1. interstitial O near the SiO2/4H-SiC interfaces on both polar faces, 2.2 Å into the 4H-SiC from interface 2, the C face, (000-1), of 4H-SiC against SiO2, bonded to 3 Si at charge +2, bonded to 1 C + 2 Si at charge -2: r2SCAN (remark: one site in one model; a metastable level in HSE06; involves a charge that breaks a bond of the interface's own; the same calculation in HSE06 missed its lab check) Et − Ev (0/-1), 4H-SiC 2.34 eV, Et − Ev (-1/-2), 4H-SiC 2.58 eV